compound	symmetry	functional	crystallographic density Dx [g/cm3]	energy relative to competing phases [meV/atom]	E_coh [eV/atom]
Cs2AgIn3F12	R-3m	r2SCAN+rVV10	4.81	42	4.00